Within r2SCAN+rVV10, Sc2VTe4 [Cm, No. 8] is found to have a vibrational free energy at 50 K of 25 meV per atom, a vibrational free energy at 100 K of 20 meV per atom, a vibrational free energy at 200 K of -3 meV per atom, a vibrational free energy at 298 K of -37 meV per atom, a vibrational free energy at 600 K of -185 meV per atom and a vibrational free energy at 1000 K of -441 meV per atom.
CaMgAu [Pnma] was studied in DFT (r2SCAN), where its vibrational free energy at 50 K equals 25 meV per atom, its vibrational free energy at 100 K equals 20 meV per atom, its vibrational free energy at 200 K equals -4 meV per atom, its vibrational free energy at 298 K equals -39 meV per atom, its vibrational free energy at 600 K equals -189 meV per atom and its vibrational free energy at 1000 K equals -448 meV per atom.
GaO [Immm, No. 71] was studied in DFT (r2SCAN), where its vibrational free energy at 50 K equals 60 meV per atom, its vibrational free energy at 100 K equals 59 meV per atom, its vibrational free energy at 200 K equals 49 meV per atom, its vibrational free energy at 298 K equals 31 meV per atom, its vibrational free energy at 600 K equals -60 meV per atom and its vibrational free energy at 1000 K equals -237 meV per atom.
calcite CaCO3 [R-3c] was studied in DFT (r2SCAN), where its vibrational free energy at 50 K equals 101 meV per atom, its vibrational free energy at 100 K equals 99 meV per atom, its vibrational free energy at 200 K equals 90 meV per atom, its vibrational free energy at 298 K equals 74 meV per atom, its vibrational free energy at 600 K equals -4 meV per atom and its vibrational free energy at 1000 K equals -157 meV per atom.
Within DFT (r2SCAN), tetragonal scheelite BiVO4 is found to have a vibrational free energy at 50 K of 64 meV per atom, a vibrational free energy at 100 K of 61 meV per atom, a vibrational free energy at 200 K of 48 meV per atom, a vibrational free energy at 298 K of 28 meV per atom, a vibrational free energy at 600 K of -71 meV per atom and a vibrational free energy at 1000 K of -258 meV per atom.
Within r2SCAN+rVV10, Zn2AuGaTe4 [I-42m, No. 121] is found to have a vibrational free energy at 50 K of 21 meV per atom, a vibrational free energy at 100 K of 14 meV per atom, a vibrational free energy at 200 K of -14 meV per atom, a vibrational free energy at 298 K of -54 meV per atom, a vibrational free energy at 600 K of -219 meV per atom and a vibrational free energy at 1000 K of -498 meV per atom.
Within DFT (r2SCAN), Hf5GaSb3 [P63/mcm, No. 193] is found to have a vibrational free energy at 50 K of 24 meV per atom, a vibrational free energy at 100 K of 19 meV per atom, a vibrational free energy at 200 K of -4 meV per atom, a vibrational free energy at 298 K of -38 meV per atom, a vibrational free energy at 600 K of -188 meV per atom and a vibrational free energy at 1000 K of -446 meV per atom.
MgZnGe2O6 [C2/c, No. 15] was studied in DFT (r2SCAN), where its vibrational free energy at 50 K equals 74 meV per atom, its vibrational free energy at 100 K equals 73 meV per atom, its vibrational free energy at 200 K equals 65 meV per atom, its vibrational free energy at 298 K equals 51 meV per atom, its vibrational free energy at 600 K equals -29 meV per atom and its vibrational free energy at 1000 K equals -188 meV per atom.